DFT results

compound  symmetry  system  functional  remark  result
RhCo4  P-6m2  Zn substituting for Co (site 4 of 5), 4.17% Zn  PBEsol  -  average DOS within approximately ±0.4 eV of the Fermi level 1.105 states/eV per atom; spin polarisation near the Fermi level -27.48 %; total magnetic moment per cell 40.42 Bohr magnetons; maximum local spin moment 1.852 Bohr magnetons
SnTe$_3$  P4/mmm  (110) surface, film 18.9 angstroms in thickness  HSE06  doubtful  E$_{vac}$ − E$_F$ 4.44 eV
Hf$_2$CrRh  P4/mmm  (110) surface, film 9.0 angstroms in thickness  HSE06  doubtful: it includes the strain energy of another functional's geometry  specific surface energy 1.66 J/m^2
ScAl$_2$Te$_4$  Imma  -  PET-MAD-S 1.6 (machine-learned potential)  -  bulk elastic modulus 48 GPa